Simulation summary

β-quartz SiO2, [1-100] axis strained uniaxially by -1.5% by Tersoff (force field) => strain energy per atom 0.848 meV atom⁻¹, uniaxial stress (tension positive) -1.246 GPa
TiHfS4, nanosheet, strained +3% along both in-plane axes by PET-OMat-S (machine-learned potential) => strain energy per atom 17.88 meV atom⁻¹, mean normal membrane stress (tension positive) 2.470 N/m
6H-ZnSe, [1-100] axis strained uniaxially by +3% by PET-MAD-S 1.6 (machine-learned potential) => strain energy per atom 4.869 meV atom⁻¹, uniaxial stress (tension positive) 2.341 GPa
Se [Pmma], ε_biax = +1.5% in the (010) plane by PBEsol (remark: doubtful) => strain energy per atom 3.441 meV atom⁻¹
fcc Co, ε = -1.5% along [110], all other strain components zero by PET-OMat-S (machine-learned potential) => strain energy per atom 2.637 meV atom⁻¹, uniaxial stress (tension positive) -5.191 GPa
B4P2AsSb [Pmm2], [001] axis strained uniaxially by +2% by PBEsol => strain energy per atom 4.149 meV atom⁻¹, uniaxial stress (tension positive) 5.028 GPa
GaAl2As3 [P3m1], +1.2% biaxial strain in the (0001) plane by PET-MAD-S 1.6+D3(BJ) (machine-learned potential) => strain energy per atom 3.124 meV atom⁻¹, mean in-plane normal stress in the tension-positive convention 1.818 GPa
In4PAs2Sb [Pmm2], ε_biax = -2.4% in the (001) plane by GFN1-xTB (tight binding) => strain energy per atom 4.990 meV atom⁻¹, mean in-plane normal stress in the tension-positive convention -1.178 GPa
ZrTe2, nanosheet, strained +3% along both in-plane axes by PET-OMAD-S (machine-learned potential) => strain energy per atom 10.58 meV atom⁻¹, mean normal membrane stress (tension positive) 1.237 N/m
monoclinic ZrO2 [P21/c], -2% biaxial strain in the (001) plane by PET-OMat-S (machine-learned potential) => strain energy per atom 10.66 meV atom⁻¹, mean in-plane normal stress in the tension-positive convention -7.241 GPa
HgSn2SeTe2 [P-3m1], ε_biax = -1.5% in the (0001) plane by PBE (remark: doubtful) => strain energy per atom 2.596 meV atom⁻¹
CoIrSi2 [P2_1], ε = +2.4% along [001], all other strain components zero by PBE => strain energy per atom 5.886 meV atom⁻¹, uniaxial stress (tension positive) 6.198 GPa
ZnHgSSe [R3m], [0001] axis strained uniaxially by -1.2% by PBE => strain energy per atom 0.918 meV atom⁻¹, uniaxial stress (tension positive) -0.884 GPa
Cu [Fm-3m], under biaxial strain of +2% in the (001) plane, other dimensions fixed by PBEsol (remark: doubtful) => strain energy per atom 5.898 meV atom⁻¹, mean in-plane normal stress in the tension-positive convention 6.605 GPa
alpha-Ga2O3, ε_biax = +1.2% in the (0001) plane by PBEsol => strain energy per atom 3.951 meV atom⁻¹, mean in-plane normal stress in the tension-positive convention 5.344 GPa
Ge2As2Te5 [P-3m1], [11-20] axis strained uniaxially by -0.5% by rev-vdW-DF2 => strain energy per atom 0.168 meV atom⁻¹, uniaxial stress (tension positive) -0.392 GPa